Simulation summary

compound & space group & case & functional & E$_{vac}$ − E$_{VBM}$ [eV] & observed \\
\hline
rhombohedral ordered AlP$_{0.4}$As$_{0.6}$(11$\bar{2}$0) surface & R3m & t$_{film}$ = 8.0 Å & HSEsol & 6.0 & - \\
monoclinic ordered Ge$_{0.25}$Si$_{0.75}$(100) surface & C2/m & slab thickness 18.9 Å, H-passivated & DFT-PBEsol & 4.6 & - \\
wurtzite CdTe & P63mc & (10-10) surface, 11.9 Å film & DFT-PBEsol & 5.3 & CdTe (F-43m): ionisation energy = 5.9 eV (sum of gap and electron affinity) \\
rhombohedral ordered In$_{0.5}$Ga$_{0.5}$As(11$\bar{2}$0) surface & R3m & t$_{film}$ = 4.2 Å & DFT-PBE & 5.2 & - \\